* rhombohedral C5Ta4Zr [R-3m]: r2SCAN formation energy -0.77 eV/atom
* monoclinic FeHMn2O6 [P21]: r2SCAN+U formation energy -1.65 eV/atom
* orthorhombic F6GaRbZr [Cmcm]: r2SCAN formation energy -3.30 eV/atom
* Ba2TaO3(BO3) [P21/m]: r2SCAN formation energy -3.11 eV/atom
* cubic DyTl [Pm-3m]: r2SCAN formation energy -0.45 eV/atom
* tetragonal GeTeTh [P4/nmm]: r2SCAN+rVV10 formation energy -1.11 eV/atom
* tetragonal I6LaTh [I4/m]: r2SCAN+rVV10 formation energy -1.48 eV/atom
* CaLa6Zr6F44 [R3]: PBE0 formation energy -4.11 eV/atom